Computed values

HSE06 hybrid DFT gives monoclinic zirconium triselenide (space group P21/m, #11) (carriers: electrons) a smallest principal electron effective mass (HSE06) of 0.12 mₑ, a HSE06 electron effective mass along the heaviest direction of 7.36 mₑ, an assured electron density-of-states effective mass (HSE06) of 1.27 mₑ, a HSE06 Fermi surface complexity factor for electrons of 9.1, an assured electron complexity factor (HSE06) of 7.7 and a min[E_CB2(k) − E_CB1(k)] for k near the CBM (HSE06) of 0.19 eV.